1. TiN (Fm-3m), under uniaxial strain perpendicular to (110), in-plane lattice parameters fixed: DFT (r2SCAN) (remark: run without spin, though a magnetic state lies lower at the highest stress; past the first instability in r2SCAN) σ_true at 9% tensile strain 37.2 GPa, σ_true at 12% tensile strain 44.7 GPa, σ_true at 15% tensile strain 50.3 GPa, σ_true at 18% tensile strain 54.2 GPa, σ_true at 21% tensile strain 56.8 GPa, σ_true at 24% tensile strain 58.0 GPa
2. GaN (P6₃mc), ordered alloy with Sc on 1 of 6 Ga sites, B4 parent lattice, cell formula Ga₅ScN₆, cell symmetry P31m, total charge 0, tensile axis [0001], uniaxial stress conditions: DFT (r2SCAN) σ_true at 1% tensile strain 2.71 GPa, σ_true at 2.5% tensile strain 6.79 GPa, σ_true at 5% tensile strain 13.5 GPa, σ_true at 7.5% tensile strain 19.9 GPa, σ_true at 10% tensile strain 25.4 GPa, σ_true at 12.5% tensile strain 29.0 GPa
3. NiSi (Pnma), MnP prototype, b < a < c setting, [101] tensile loading, other stresses relaxed to zero: RPBE (remark: not well converged with the k-mesh, so an early peak may not be real) σ_true at 1% tensile strain 1.53 GPa, σ_true at 1.75% tensile strain 2.69 GPa, σ_true at 2.1% tensile strain 3.25 GPa, σ_true at 2.5% tensile strain 3.66 GPa, σ_true at 2.8% tensile strain 3.70 GPa
4. AlN (P63mc), ordered alloy with B on 1 of 8 Al sites, wurtzite structure, neutral Al7BN8 cell of symmetry P3m1, in tension along [0001], other stresses relaxed: RPBE (remark: past the peak, where the crystal may have given way) σ_true at 9.1% tensile strain 17.5 GPa
5. CoSi₂ (Fm-3m), cubic fluorite phase, [111] tensile loading, zero lateral and shear stresses: DFT (r2SCAN) σ_true at 1% tensile strain 2.49 GPa, σ_true at 2.5% tensile strain 5.93 GPa, σ_true at 5% tensile strain 10.6 GPa, σ_true at 7.5% tensile strain 13.1 GPa, σ_true at 8.8% tensile strain 13.4 GPa
6. LiNbO₃ (R3c), LiNbO₃-type, uniaxial tension along [2-1-13], other stress components relaxed: DFT (PBEsol) σ_true at 10% tensile strain 9.48 GPa, σ_true at 12.5% tensile strain 7.91 GPa
7. SiO₂ (P3₁21), α-quartz structure, uniaxial tension along [2-1-13], all other stress components relaxed: RPBE (remark: the indices depend on the axes' setting, which may be turned 180° about c from the usual one) σ_true at 1% tensile strain 1.00 GPa, σ_true at 1.75% tensile strain 1.63 GPa, σ_true at 2.1% tensile strain 1.96 GPa, σ_true at 2.5% tensile strain 2.34 GPa, σ_true at 2.8% tensile strain 2.83 GPa, σ_true at 3.1% tensile strain 3.30 GPa
8. C (Fd-3m), under uniaxial tension along [221], all other stress components relaxed: RPBE σ_true at 13.2% tensile strain 83.5 GPa, σ_true at 13.8% tensile strain 83.1 GPa, σ_true at 14.4% tensile strain 82.5 GPa, σ_true at 15% tensile strain 77.8 GPa
9. Ru (P6₃/mmc), under uniaxial tension along [10-11], all other stress components relaxed: DFT (PBEsol) σ_true at 10.6% tensile strain 30.1 GPa, σ_true at 11.2% tensile strain 27.1 GPa, σ_true at 12.5% tensile strain -23.7 GPa
10. Au (Fm-3m), under uniaxial tension along [110], all other stress components relaxed: RPBE (remark: so low a stress is rough, and there may be a later peak) σ_true at 6.2% tensile strain 0.87 GPa, σ_true at 7.5% tensile strain 0.83 GPa, σ_true at 10% tensile strain 0.64 GPa
11. WSi₂ (I4/mmm), C11b-type, stress-relaxed [001] tensile test, constant hydrostatic P = 4 GPa, stress and strain referenced to the unstretched crystal at P: DFT (r2SCAN) (remark: past the first instability in r2SCAN) σ_true at 10% tensile strain 36.6 GPa, σ_true at 12.5% tensile strain 40.2 GPa, σ_true at 15% tensile strain 42.0 GPa, σ_true at 17.5% tensile strain 42.7 GPa, σ_true at 20% tensile strain 42.0 GPa, σ_true at 22.5% tensile strain 40.6 GPa
12. Mo (Im-3m), relaxed [100] tensile loading at a fixed hydrostatic pressure of 4 GPa, with the pressurized crystal as the stress and strain reference: DFT (r2SCAN) σ_true at 1% tensile strain 4.10 GPa, σ_true at 2.5% tensile strain 9.96 GPa, σ_true at 5% tensile strain 18.6 GPa, σ_true at 7.5% tensile strain 25.5 GPa, σ_true at 10% tensile strain 30.5 GPa, σ_true at 12.5% tensile strain 32.6 GPa
13. GaAs (F-43m), ordered alloy with P on 1 of 4 As sites, neutral Ga4As3P cell of symmetry P-43m, in tension along [111], other stresses relaxed: RPBE σ_true at 1% tensile strain 1.18 GPa, σ_true at 2.5% tensile strain 2.88 GPa, σ_true at 5% tensile strain 5.40 GPa, σ_true at 7.5% tensile strain 7.51 GPa, σ_true at 10% tensile strain 9.09 GPa, σ_true at 12.5% tensile strain 10.0 GPa
14. TiSi₂ (Fddd), C54 cell with b < a < c, [110] tension with full relaxation of lateral and shear stresses: DFT (PBEsol) σ_true at 1% tensile strain 2.94 GPa, σ_true at 2.5% tensile strain 7.03 GPa, σ_true at 5% tensile strain 12.9 GPa, σ_true at 7.5% tensile strain 17.6 GPa, σ_true at 10% tensile strain 21.1 GPa, σ_true at 12.5% tensile strain 23.6 GPa
15. BAs (F-43m), under uniaxial tension along [100], all other stress components relaxed: RPBE σ_true at 15% tensile strain 32.1 GPa, σ_true at 17.5% tensile strain 36.1 GPa, σ_true at 20% tensile strain 39.4 GPa, σ_true at 22.5% tensile strain 42.0 GPa, σ_true at 25% tensile strain 43.8 GPa, σ_true at 27.5% tensile strain 44.9 GPa
16. CdTe (F-43m), in tension along [111], other stresses relaxed: DFT (PBEsol) σ_true at 1% tensile strain 0.52 GPa, σ_true at 2.5% tensile strain 1.31 GPa, σ_true at 5% tensile strain 2.63 GPa, σ_true at 7.5% tensile strain 3.93 GPa, σ_true at 10% tensile strain 5.14 GPa, σ_true at 12.5% tensile strain 6.18 GPa
17. Cu (Fm-3m), in tension along [210], other stresses relaxed: DFT (r2SCAN) σ_true at 1% tensile strain 1.18 GPa, σ_true at 2.5% tensile strain 2.90 GPa, σ_true at 5% tensile strain 5.17 GPa, σ_true at 6.2% tensile strain 5.79 GPa, σ_true at 7.5% tensile strain 6.04 GPa, σ_true at 8.8% tensile strain 5.83 GPa
18. W (Im-3m), in tension along [211], other stresses relaxed: RPBE σ_true at 1% tensile strain 3.65 GPa, σ_true at 2.5% tensile strain 8.54 GPa, σ_true at 5% tensile strain 15.3 GPa, σ_true at 7.5% tensile strain 20.8 GPa, σ_true at 10% tensile strain 24.4 GPa, σ_true at 12.5% tensile strain 26.9 GPa
19. Ta (Im-3m), under uniaxial strain perpendicular to (111), in-plane lattice parameters fixed: RPBE (remark: past the first instability in r2SCAN) σ_true at 45% tensile strain 32.9 GPa, σ_true at 48% tensile strain 32.7 GPa, σ_true at 51% tensile strain 32.4 GPa, σ_true at 54% tensile strain 32.0 GPa
20. MoSi₂ (I4/mmm), C11b crystal, one-dimensional strain along the normal to (110), laterally clamped: DFT (PBEsol) (remark: past the first instability in r2SCAN) σ_true at 12% tensile strain 34.7 GPa, σ_true at 15% tensile strain 38.2 GPa, σ_true at 18% tensile strain 40.3 GPa, σ_true at 21% tensile strain 41.2 GPa, σ_true at 24% tensile strain 41.2 GPa, σ_true at 27% tensile strain 40.4 GPa
21. Ir (Fm-3m), in tension along [211], other stresses relaxed: RPBE σ_true at 1% tensile strain 5.23 GPa, σ_true at 2.5% tensile strain 12.3 GPa, σ_true at 5% tensile strain 22.1 GPa
22. Ge (Fd-3m), ordered alloy with B on 1 of 16 Ge sites, neutral Ge15B cell of symmetry F-43m, in tension along [111], other stresses relaxed: RPBE σ_true at 17.5% tensile strain 10.3 GPa
23. Si (Fd-3m), ordered alloy with C on 1 of 8 Si sites, electrically neutral P-43m cell of Si₇C, tensile test along [111], fully relaxed apart from the imposed strain: DFT (PBEsol) σ_true at 1% tensile strain 2.01 GPa, σ_true at 2.5% tensile strain 4.94 GPa, σ_true at 5% tensile strain 9.49 GPa, σ_true at 7.5% tensile strain 13.4 GPa, σ_true at 10% tensile strain 16.6 GPa, σ_true at 12.5% tensile strain 18.7 GPa
24. InP (F-43m), under uniaxial tension along [210], all other stress components relaxed: RPBE σ_true at 15% tensile strain 8.67 GPa, σ_true at 17.5% tensile strain 9.50 GPa, σ_true at 20% tensile strain 10.1 GPa, σ_true at 22.5% tensile strain 10.5 GPa, σ_true at 25% tensile strain 10.8 GPa, σ_true at 27.5% tensile strain 10.8 GPa